monoclinic O8ScTa2Y [P2] / LDA / electron effective mass 2.51 m_0
Mg3ZnO4 [Pm-3m] / PBE / electron effective mass 0.27 m_0
cubic ordered Ga0.25Al0.75As [P-43m], cell parameters taken from InAl3As4 / PBEsol / electron effective mass 0.14 m_0
ilmenite-type MgGeO3 [R-3] / r2SCAN / electron effective mass 0.36 m_0
wurtzite BP [P63mc], at 4 GPa / PBE+D3(BJ) / electron effective mass 0.34 m_0 [experiment: BP (zincblende, F-43m) at ambient pressure: electron mass 0.67 m_e (300 K)]
cristobalite-like BO4P / LDA / electron effective mass 0.60 m_0
bromargyrite (AgBr) / AM05 / electron effective mass 0.19 m_0 [experiment: electron mass 0.289 m_e (polaron mass, cyclotron resonance)]
tetragonal CuGa2LiTe4 [I-4] / PBEsol (remark: doubtful) / electron effective mass 0.10 m_0
zinc-blende InP [F-43m], +2.4% uniaxial strain along [110], other dimensions held / PBE (remark: doubtful: the gap is so narrow that the bands may be inverted) / electron effective mass 0.03 m_0 [experiment: unstrained InP (F-43m): electron mass 0.077 m_e (at Γ)]
delta-AlHO2 [Pmn21], +1.5% biaxial strain parallel to (001) / PBE / electron effective mass 0.38 m_0
zinc-blende CdS [F-43m], -1.5% biaxial strain in the (111) plane / PBEsol / electron effective mass 0.11 m_0 [experiment: unstrained CdS (P63mc): electron mass 0.2 m_e (at Γ)]
half-Heusler NiSiTi, uniaxial strain ∥ [001]: +2.4%, transverse dimensions constant / PBEsol (remark: doubtful) / electron effective mass 0.90 m_0